Calculated properties

C12H24N10O8Zn (space group P-1, #2) was studied in HSE06, where its calculated band gap equals 4.20 eV.

Within r2SCAN, ordered W0.5Mo0.5MnP2 (space group P-6m2, #187) is found to have a field gradient Vzz (W) of -10.4 ×10²¹ V/m², a field gradient's asymmetry (W) of 0.00, a field gradient Vzz (Mo) of -3.00 ×10²¹ V/m², a field gradient's asymmetry (Mo) of 0.00, a quadrupole coupling size (Mo) of 1.60 MHz and a highest NQR line (Mo) of 0.479 MHz.

Within r2SCAN, Ga3Bi (space group P4mm, #99) is found to have a states at the Fermi level per eV per atom of its element (Ga 4s) of 0.10, a states at the Fermi level per eV per atom of its element (Ga 4p) of 0.25, a states at the Fermi level per eV per atom of its element (Bi 6s) of 0.027 and a states at the Fermi level per eV per atom of its element (Bi 6p) of 0.49.

Within r2SCAN, MnScAlS4 (space group Imma) is found to have a gap slope with pressure of -33.9 meV/GPa, a calculated gap slope with log volume of 2.90 eV, a calculated least direct gap slope with log volume of 2.90 eV, a log moment slope with log volume of 0.15 and a hydrostatic bulk modulus of 85.4 GPa.

La2Y3Mg2 (space group Cmmm) was studied in r2SCAN, where its magnetic moment equals 0.00 μB per atom.

V5Mo2Al2 (space group P-1) was studied in r2SCAN, where its mean Bader basin volume (V) equals 12.4 Å³, its mean Bader basin volume (Mo) equals 18.6 Å³ and its mean Bader basin volume (Al) equals 14.3 Å³.

Within r2SCAN, D019 Fe3Ga (space group P63/mmc) is found to have a plasma frequency of 4.70 eV, a rms Fermi velocity of 4.75 ×10⁵ m/s, a resistivity times mean free path of 13.3 ×10⁻¹⁶ Ω m², a lowest plasma frequency of 3.95 eV, a highest plasma frequency of 5.93 eV and a resistivity times mean free path along best axis of 9.56 ×10⁻¹⁶ Ω m².

RbLiCrCl6 (space group C2) was studied in r2SCAN+U+rVV10, where its electron density of states mass equals 2.1 m_e, its effective density of conduction states at 300 K equals 7.5e+19 per cm³, its distance to the next conduction band of its spin equals 2.25 eV, its distance to the conduction bottom of the other spin equals 2.56 eV, its hole mass equals 6.0 m_e and its hole density of states mass equals 4.8 m_e.

Within r2SCAN+rVV10, PtSBr2 (space group P-1, #2) is found to have a hole mass (at 32° from [111]) of 0.72 m_e, a hole mass (at 9° from [11−1]) of 2.4 m_e and a hole mass (at 21° from [1−10]) of 4.8 m_e.

Within r2SCAN shifted to the HSE06 gap, Cs2Rb2PtO4 (space group C2/m, #12) is found to have a refractive index at 589 nm (at 33° from a) of 1.66, a refractive index at 589 nm (at 56° from c) of 2.19 and a refractive index at 589 nm (at 22° from b) of 2.25.

Within r2SCAN, CrGeAsO (space group Pmc2_1, #26) is found to have a mean Bader charge (Cr) of 1.08 e, a mean Bader charge (Ge) of 1.15 e, a mean Bader charge (As) of -0.92 e and a mean Bader charge (O) of -1.31 e.

Rb2Pu3O8(TeO3)2 (space group P-1, #2) was studied in r2SCAN+U, where its calculated band gap equals 1.50 eV.

BaAg2SiTe2S2 (space group C2, #5) was studied in r2SCAN+rVV10, where its density equals 5.45 g/cm³.

Within r2SCAN, Sc3PdPt2Ga3 (space group P-62m, #189) is found to have an interband ε2 (3 eV) of 15 and an interband ε2 (5 eV) of 8.8.

RbAgTc2O8 (space group C2/m, #12) was studied in r2SCAN, where its distance to the next valence band equals 0.49 eV.

SrLaMnRuO6 (space group Pc, #7) was studied in r2SCAN+U, where its field gradient Vzz (Ru) equals 1.03 ×10²¹ V/m², its field gradient's asymmetry (Ru) equals 0.72, its quadrupole coupling size (Ru) equals 11.4 MHz and its highest NQR line (Ru) equals 3.16 MHz.